Compound  Space group  System  Theory  Result  lab value
HgMg3Sr4  #229  -  r2SCAN, from the optical spectrum  plasma energy of the free electrons 4.25 eV  -
BaNiS2  #129  -  r²SCAN  density 4.82 g/cm³; energy above competing phases 22 meV/atom; cohesive energy 4.58 eV/atom; states at Fermi level 0.30 per eV per atom  density = 4.94 g/cm³ (tetragonal, single crystal, directly measured density)
Rb2Te2  #55  -  r2SCAN+rVV10 with independent particles and HSE06's gap  electronic permittivity by independent particles 5.66; spread of the onset of absorption between polarisations 1.09 eV; limiting solar efficiency of a film 30 nm thick 9.1 %; absorption coefficient at 589 nm 0.19 per μm  -
BCl3  #176  -  r²SCAN  net magnetic moment 0.00 μB per atom  -
Ge8Rh3Ru3  #82  pair: Rh Ru  a learned potential  cost of the cheapest exchange of two atoms by a learned potential -0.13 eV; height of the lowest other order in a small cell by a learned potential -8 meV per atom  -
La2N2OSr  #156  -  at 0 K, r2SCAN+rVV10  largest clamped Pockels coefficient r 11.76 pm/V; clamped n³r in the best direction 178.9 pm/V; largest clamped n³r over the permittivity along the field 4.29 pm/V  -
Bi2IInTe4  #12  -  HSE06  computed band gap 1.07 eV  -
K2O3Pb2  #199  -  HSE06  computed band gap 2.34 eV  -
BiClF2  #160  -  vdW-DF-cx  volume 18.2 Å³ per atom  -
KSbO3  R-3  -  r²SCAN  computed band gap 3.60 eV  -
Cd2HgLi3Sb3  #119  temperature: 600  self-consistent phonons (a learned potential corrected by r2SCAN, on DFT's structure as the potential relaxed it when warm)  lowest static frequency in the superlattice at 600 K by SCPH in a potential corrected to r2SCAN 15 cm⁻¹; static frequency of the softest mode that doubles the cell at 600 K by SCPH in a potential corrected to r2SCAN 23 cm⁻¹; static frequency of the lowest optical mode at Γ at 600 K by SCPH in a potential corrected to r2SCAN 29 cm⁻¹; static frequency of the lowest optical mode at Γ, if it's polar, at 600 K by SCPH in a potential corrected to r2SCAN 29 cm⁻¹; anharmonicity σ at 600 K by SCPH in a potential corrected to r2SCAN 0.47; volume at 600 K by SCPH in a potential corrected to r2SCAN 25.83 Å³ per atom  -
O6Sr2TeZr  #148  -  r²SCAN  density 5.63 g/cm³; energy above competing phases 165 meV/atom; cohesive energy 5.54 eV/atom  -
AuCuI2  #66  -  r2SCAN+rVV10  static dielectric constant 5.9  -
half-Heusler LuPtSb  -  -  r²SCAN  density 11.93 g/cm³; energy above competing phases -217 meV/atom; cohesive energy 5.50 eV/atom  -
ClPS  #14  -  HSE06+D3  formation energy -0.43 eV per atom  -
CIPS (CuInP2S6)  #9  -  r2SCAN+rVV10  volume 21.1 Å³ per atom  -